First-principles data

SOGGA gives PtCu₂Al (110) (F4̄3m, no. 216) (6.3 Å film) (remark: doubtful) a density of states within about 0.2 eV of the Fermi energy of 0.442 states/eV per atom.
AM05 gives the (110) surface of Nb2W2Mo (Fmm2) (6.5 Å film) a density of states within about 0.2 eV of the Fermi energy of 1.031 states/eV per atom.
rVV10 gives TiV2Se6 (C2/m) a density of states within about 0.2 eV of the Fermi energy of 0.401 states/eV per atom, a spin polarization ratio near the Fermi energy of 33.94 %, a G_Hill of 16.63 GPa, a Young's modulus (Voigt–Reuss–Hill average) of 43.20 GPa, a largest on-site spin moment of 1.053 μ_B and a Voigt-Reuss-Hill Poisson ratio ν_VRH of 0.299.
optB88-vdW predicts that Ag₂ClF₂ (001) (Fddd, no. 70) (7.1 Å film) has a density of states within about 0.2 eV of the Fermi energy of 0.570 states/eV per atom.
HSE06 predicts that Zr₂TiAu (110) (P4/mmm, no. 123) (6.6 Å film) has a density of states within about 0.2 eV of the Fermi energy of 0.840 states/eV per atom.
r2SCAN+SOC predicts that Ti₃Ir₂Ge₃ (101̄0) (P6̄2m, no. 189) (18.3 Å film) has a density of states within about 0.2 eV of the Fermi energy of 0.724 states/eV per atom.
r2SCAN+rVV10 gives BaNi₂SnSb (100) (P4/nmm, no. 129) (9.0 Å film) (remark: doubtful) a density of states within about 0.2 eV of the Fermi energy of 0.813 states/eV per atom.
LDA predicts that Ir₃Co (R3̄m, no. 166) has a density of states within about 0.2 eV of the Fermi energy of 1.077 states/eV per atom, a Fermi-surface average of vF of 4.981 10⁵ m/s, a spin polarization ratio near the Fermi energy of -8.68 % and a largest on-site spin moment of 1.335 μ_B.
HSE06 gives Ti₂Fe₃Pt₄ (C2/m, no. 12) a density of states within about 0.2 eV of the Fermi energy of 0.322 states/eV per atom, a spin polarization ratio near the Fermi energy of -1.87 % and a largest on-site spin moment of 3.379 μ_B.
MS-B86bl predicts that Pd₂PtGe₂ (010) (Cmc2₁, no. 36) (20.4 Å film) has a density of states within about 0.2 eV of the Fermi energy of 0.291 states/eV per atom.
BEEF-vdW predicts that La₂RhSn₄ (110) (Amm2, no. 38) (4.8 Å film) has a density of states within about 0.2 eV of the Fermi energy of 0.639 states/eV per atom.
r2SCAN predicts that Y₆AsSb₅ (010) (C2/m, no. 12) (19.3 Å film) has a density of states within about 0.2 eV of the Fermi energy of 0.175 states/eV per atom.
LDA gives TiPdGe (112̄0) (P6₃mc, no. 186) (6.3 Å film) a density of states within about 0.2 eV of the Fermi energy of 0.981 states/eV per atom.
PBEsol gives CoMnS₃ (100) (P2₁/m, no. 11) (11.3 Å film) a density of states within about 0.2 eV of the Fermi energy of 0.550 states/eV per atom, a spin polarization ratio near the Fermi energy of 6.31 % and a largest on-site spin moment of 2.617 μ_B.
PBEsol predicts that PdZn₅ (110) (Amm2, no. 38) (7.0 Å film) has a density of states within about 0.2 eV of the Fermi energy of 0.361 states/eV per atom.
PBEsol+SOC gives CoCu (R3̄m, no. 166) a density of states within about 0.2 eV of the Fermi energy of 0.658 states/eV per atom, a largest on-site spin moment of 1.581 μ_B and a maximum absolute local orbital moment of 0.075 μ_B.